First-principles data

formula & case & theory & remark & result \\
\hline
gas-phase oxidative addition Ir(Me-amd)(CO)2 + H2 → IrH2(Me-amd)(CO)2 & Me-amd: N,N'-dimethylacetamidinate & transition-state theory with Eckart tunneling on PBE0-D3(BJ)//ωB97X-D3(BJ) & the same calculation in ωB97M-V missed its lab check on rates; may be far slower at low pressure & log10 of the high-pressure-limit rate constant (cm³ molecule⁻¹ s⁻¹) at 100 °C -22.6; log10 of the high-pressure-limit rate constant (cm³ molecule⁻¹ s⁻¹) at 200 °C -20.4; log10 of the high-pressure-limit rate constant (cm³ molecule⁻¹ s⁻¹) at 300 °C -18.9; log10 of the high-pressure-limit rate constant (cm³ molecule⁻¹ s⁻¹) at 400 °C -17.8 \\
Nb((CH3)3CN)(N(CH3)2)3 + NH3 → Nb((CH3)3CNH)(N(CH3)2)3(NH2) addition channel in the gas phase & - & transition-state theory with Eckart tunneling on ωB97M-V//ωB97X-D3(BJ) & not checked against measurements; may be far slower at low pressure & log10 of the high-pressure-limit rate constant (cm³ molecule⁻¹ s⁻¹) at 100 °C -23.8; log10 of the high-pressure-limit rate constant (cm³ molecule⁻¹ s⁻¹) at 200 °C -21.7; log10 of the high-pressure-limit rate constant (cm³ molecule⁻¹ s⁻¹) at 300 °C -20.2; log10 of the high-pressure-limit rate constant (cm³ molecule⁻¹ s⁻¹) at 400 °C -19.2 \\
gas-phase ligand exchange MoH2Cp2 + Zn(C2H5)2 → MoH(C2H5)Cp2 + ZnH(C2H5) & - & transition-state theory with Eckart tunneling on ωB97M-V//ωB97X-D3(BJ) & not checked against measurements; part of the path wasn't followed, so the barrier may be higher & log10 of the high-pressure-limit rate constant (cm³ molecule⁻¹ s⁻¹) at 100 °C -38.5; log10 of the high-pressure-limit rate constant (cm³ molecule⁻¹ s⁻¹) at 200 °C -33.8; log10 of the high-pressure-limit rate constant (cm³ molecule⁻¹ s⁻¹) at 300 °C -30.7; log10 of the high-pressure-limit rate constant (cm³ molecule⁻¹ s⁻¹) at 400 °C -28.5 \\
insertion channel of the gas-phase SiCl2 + GeCl4 reaction leading to GeCl3SiCl3 & - & transition-state theory with Eckart tunneling on ωB97M-V//ωB97X-D3(BJ) & this method missed its lab check on rates; may be far slower at low pressure & log10 of the high-pressure-limit rate constant (cm³ molecule⁻¹ s⁻¹) at 100 °C -20.2; log10 of the high-pressure-limit rate constant (cm³ molecule⁻¹ s⁻¹) at 200 °C -19.1; log10 of the high-pressure-limit rate constant (cm³ molecule⁻¹ s⁻¹) at 300 °C -18.3; log10 of the high-pressure-limit rate constant (cm³ molecule⁻¹ s⁻¹) at 400 °C -17.7 \\
oxidative addition of H2O to Rh(acac)(CO) to form RhH(acac)(OH)(CO) in the gas phase & acac: acetylacetonate & transition-state theory with Eckart tunneling on ωB97M-V//ωB97X-D3(BJ) & this method missed its lab check on rates; may be far slower at low pressure & log10 of the high-pressure-limit rate constant (cm³ molecule⁻¹ s⁻¹) at 100 °C -16.3; log10 of the high-pressure-limit rate constant (cm³ molecule⁻¹ s⁻¹) at 200 °C -15.8; log10 of the high-pressure-limit rate constant (cm³ molecule⁻¹ s⁻¹) at 300 °C -15.4; log10 of the high-pressure-limit rate constant (cm³ molecule⁻¹ s⁻¹) at 400 °C -15.1 \\
homogeneous gas reaction in which IrCl(CO)3 oxidatively adds Si2H6 to afford Ir(SiH3)2Cl(CO)3 & - & transition-state theory with Eckart tunneling on PW6B95-D3(BJ)//ωB97X-D3(BJ) & the same calculation in ωB97M-V missed its lab check on rates; may be far slower at low pressure & log10 of the high-pressure-limit rate constant (cm³ molecule⁻¹ s⁻¹) at 100 °C -20.7; log10 of the high-pressure-limit rate constant (cm³ molecule⁻¹ s⁻¹) at 200 °C -19.4; log10 of the high-pressure-limit rate constant (cm³ molecule⁻¹ s⁻¹) at 300 °C -18.6; log10 of the high-pressure-limit rate constant (cm³ molecule⁻¹ s⁻¹) at 400 °C -17.9 \\
gas-phase reaction Ru(C6H6) + Si(OH)(NH2)3 → RuH(OSi(NH2)3)(C6H6) & second reactant: a molecular model of a silanol on nitride; surface modeled: silicon nitride & transition-state theory with Eckart tunneling on PBE0-D3(BJ)//ωB97X-D3(BJ) (ωB97X-V for some structures) & not checked against measurements; another of the model's groups binds in the highest saddle, which may lie too low; needs a change of spin, so may be far slower; overstated, as the saddle lies below the reactants & log10 k (k in cm³ molecule⁻¹ s⁻¹, 100 °C, singlet path, high-pressure limit) -9.6; log10 k (k in cm³ molecule⁻¹ s⁻¹, 200 °C, singlet path, high-pressure limit) -9.6; log10 k (k in cm³ molecule⁻¹ s⁻¹, 300 °C, singlet path, high-pressure limit) -10.1; log10 k (k in cm³ molecule⁻¹ s⁻¹, 400 °C, singlet path, high-pressure limit) -10.9 \\
gas-phase reaction Ru(tmm)(CO)2 + Si(OH)(NH2)3 → RuH(OSi(NH2)3)(tmm)(CO)2 & second reactant: a molecular model of a silanol on nitride; surface modeled: silicon nitride; tmm: trimethylenemethane & transition-state theory with Eckart tunneling on r2SCAN-D4//ωB97X-D3(BJ) & not checked against measurements; in ωB97M-V at 300 °C it's limited by the product's own Gibbs energy, so only an upper bound; the pair has a much lower bound form, so the molecule may stay on the site instead; the new group bends back onto the metal, which a surface may not allow; a species has a lower, rearranged form; needs a change of spin, so may be far slower; a species is a high-lying triplet, not what would really form & log10 k (k in cm³ molecule⁻¹ s⁻¹, 100 °C, singlet path, high-pressure limit) -25.1; log10 k (k in cm³ molecule⁻¹ s⁻¹, 200 °C, singlet path, high-pressure limit) -23.2; log10 k (k in cm³ molecule⁻¹ s⁻¹, 300 °C, singlet path, high-pressure limit) -21.9; log10 k (k in cm³ molecule⁻¹ s⁻¹, 400 °C, singlet path, high-pressure limit) -21.0 \\
gas-phase abstraction Co(tmeda)Cl2 + H → Co(CH3N(CH2)CH2CH2N(CH3)CH3)Cl2 + H2 & tmeda: tetramethylethylenediamine & transition-state theory with Eckart tunneling on PW6B95-D3(BJ)//ωB97X-D3(BJ) & not checked against measurements; spin-contaminated & log10 of the high-pressure-limit rate constant (cm³ molecule⁻¹ s⁻¹) at 100 °C -18.4; log10 of the high-pressure-limit rate constant (cm³ molecule⁻¹ s⁻¹) at 200 °C -17.1; log10 of the high-pressure-limit rate constant (cm³ molecule⁻¹ s⁻¹) at 300 °C -16.3; log10 of the high-pressure-limit rate constant (cm³ molecule⁻¹ s⁻¹) at 400 °C -15.6 \\
gas-phase ligand exchange MoH2Cp2 + AlI3 → MoHCp2I + AlHI2 & - & transition-state theory with Eckart tunneling on ωB97M-V//ωB97X-D3(BJ) & not checked against measurements; the pair may be trapped as a complex & log10 of the high-pressure-limit rate constant (cm³ molecule⁻¹ s⁻¹) at 100 °C -18.8; log10 of the high-pressure-limit rate constant (cm³ molecule⁻¹ s⁻¹) at 200 °C -18.2; log10 of the high-pressure-limit rate constant (cm³ molecule⁻¹ s⁻¹) at 300 °C -17.9; log10 of the high-pressure-limit rate constant (cm³ molecule⁻¹ s⁻¹) at 400 °C -17.6 \\
gas-phase abstraction Ru(C2H5)Cp(CO)2 + OH → Ru(C2H4)Cp(CO)2 + H2O & - & transition-state theory with Eckart tunneling on ωB97M-V//ωB97X-D3(BJ) & not checked against measurements; overstated, as the saddle lies below the reactants & log10 of the high-pressure-limit rate constant (cm³ molecule⁻¹ s⁻¹) at 100 °C -12.9; log10 of the high-pressure-limit rate constant (cm³ molecule⁻¹ s⁻¹) at 200 °C -12.9; log10 of the high-pressure-limit rate constant (cm³ molecule⁻¹ s⁻¹) at 300 °C -12.9; log10 of the high-pressure-limit rate constant (cm³ molecule⁻¹ s⁻¹) at 400 °C -12.9 \\
the gas-phase protolysis AlF3 + H2O2 → Al(OOH)F2 + HF & - & transition-state theory with Eckart tunneling on r2SCAN-D4//ωB97X-D3(BJ) & the same calculation in ωB97M-V missed its lab check on rates; overstated, as the saddle lies below the reactants; the pair may be trapped as a complex & log10 of the high-pressure-limit rate constant (cm³ molecule⁻¹ s⁻¹) at 100 °C -13.1; log10 of the high-pressure-limit rate constant (cm³ molecule⁻¹ s⁻¹) at 200 °C -12.8; log10 of the high-pressure-limit rate constant (cm³ molecule⁻¹ s⁻¹) at 300 °C -12.8; log10 of the high-pressure-limit rate constant (cm³ molecule⁻¹ s⁻¹) at 400 °C -12.8 \\
gas-phase abstraction reaction of H atoms with YCl3 to give YCl2 and HCl & - & transition-state theory with Eckart tunneling on CCSD(T)//ωB97X-D3(BJ) & not checked against measurements; its basis overbinds saddles with such heavy atoms, so the barrier is probably too low & log10 of the high-pressure-limit rate constant (cm³ molecule⁻¹ s⁻¹) at 100 °C -19.1; log10 of the high-pressure-limit rate constant (cm³ molecule⁻¹ s⁻¹) at 200 °C -16.6; log10 of the high-pressure-limit rate constant (cm³ molecule⁻¹ s⁻¹) at 300 °C -15.2; log10 of the high-pressure-limit rate constant (cm³ molecule⁻¹ s⁻¹) at 400 °C -14.3 \\
gas-phase silylation Al(CH3CH(CH3)O)(CH3)2 + SiH4 → Al(CH3CH(CH3)O)(SiH3)(CH3) + CH4 & - & transition-state theory with Eckart tunneling on CCSD(T)//ωB97X-D3(BJ) & not checked against measurements & log10 of the high-pressure-limit rate constant (cm³ molecule⁻¹ s⁻¹) at 100 °C -35.5; log10 of the high-pressure-limit rate constant (cm³ molecule⁻¹ s⁻¹) at 200 °C -31.0; log10 of the high-pressure-limit rate constant (cm³ molecule⁻¹ s⁻¹) at 300 °C -27.9; log10 of the high-pressure-limit rate constant (cm³ molecule⁻¹ s⁻¹) at 400 °C -25.8 \\
protolytic elimination of HCl from RuCl4 + CH3OH to form Ru(CH3O)Cl3 in the gas phase & - & transition-state theory with Eckart tunneling on PW6B95-D3(BJ)//ωB97X-D3(BJ) & the same calculation in ωB97M-V missed its lab check on rates; a ground state's spin is unsure & log10 of the high-pressure-limit rate constant (cm³ molecule⁻¹ s⁻¹) at 100 °C -17.4; log10 of the high-pressure-limit rate constant (cm³ molecule⁻¹ s⁻¹) at 200 °C -16.6; log10 of the high-pressure-limit rate constant (cm³ molecule⁻¹ s⁻¹) at 300 °C -16.0; log10 of the high-pressure-limit rate constant (cm³ molecule⁻¹ s⁻¹) at 400 °C -15.6 \\
gas-phase silylation Al(CH3CH(CH3)O)(CH3)2 + Si2H6 → Al(SiH3)(CH3)2 + SiH3OCH(CH3)2 & - & transition-state theory with Eckart tunneling on PW6B95-D3(BJ)//ωB97X-D3(BJ) & not checked against measurements & log10 of the high-pressure-limit rate constant (cm³ molecule⁻¹ s⁻¹) at 100 °C -21.1; log10 of the high-pressure-limit rate constant (cm³ molecule⁻¹ s⁻¹) at 200 °C -20.0; log10 of the high-pressure-limit rate constant (cm³ molecule⁻¹ s⁻¹) at 300 °C -19.2; log10 of the high-pressure-limit rate constant (cm³ molecule⁻¹ s⁻¹) at 400 °C -18.7 \\